DFT results

Gd2MgNi2 (P4/mbm) / r²SCAN / formation energy -0.27 eV atom⁻¹
CsInZr₂O₆ (P3̄1m) / r²SCAN+rVV10 / cell volume per atom 19.4 Å³ per atom
TaN (P-62m), (10-11) surface / r²SCAN+rVV10 / surface energy per unit area 2.93 J m-2
GaSb, doped with 10^20.6 cm⁻³ Zn, grown at 700 °C with anion share 0 and 10^−1 bar of hydrogen, annealed at 400 °C / VASP (PBEsol with hybrid band edges) / log10 of the free hole concentration p in cm⁻³ 20.55 / acceptor binding energy 0.0107 eV / log₁₀ of the solute saturation concentration in cm⁻³ 20.13